Computed values

Crystal & Symmetry & System & Functional & Remark & ¹⁴N principal hyperfine coupling constant (smallest in magnitude) [MHz] & Intermediate-magnitude principal value of the ¹⁴N hyperfine tensor [MHz] & Largest-magnitude principal value of the ¹⁴N hyperfine tensor [MHz] & Core-polarization contribution to the ¹⁴N isotropic hyperfine coupling constant [MHz] \\
\hline
beta-Si3N4 & P63/m & Ge on N's site, charge +2, spin 1/2, on the N site with 3 Si at a mean 1.73 Å, about C1 symmetry, nucleus: N with 3 Si at 1.70 to 1.75 Å, 2.83 Å from the atom with the most spin & DFT-HSE06 & this charge is never the stable one & 9.61 & 9.83 & 26.6 & -5.40 \\